DFT results

| Compound | Theory | Remark | Energy change of the surface reaction, each species adsorbed on its own [eV] |
|---|---|---|---|
| reaction MoHCp2* → MoCp2* + H* on Si-terminated hexagonal MoSi2(10-11) | rev-vdW-DF2 | this method puts whole depositions too far uphill; the surface itself rearranges | -0.78 |